Formula; Symmetry; System; Theory; Remark; net magnetic moment μ [μ_B/atom]
Co2RuMo; #123; constrained to the TaRuCo2 lattice; DFT-PBEsol; -; 0.00
Cu2RuNi; #139; -; DFT-PBEsol; -; 0.45
AlCoIrTi; #99; -; DFT-PBEsol; doubtful; 0.20
MgBNi3; Pm-3m; on the lattice of MgCNi3; DFT (LDA); -; 0.00
rhombohedral double perovskite IrLaBa2O6; -; -; SCAN; -; 0.20
NiScSb; #216; constrained to the LuNiSb lattice; WC; -; 0.00
CoGe; Pm-3m; -; DFT-PBEsol; -; 0.35
CuAgCoMo; #119; constrained to the MoCoNiCu lattice; DFT-PBE; -; 0.00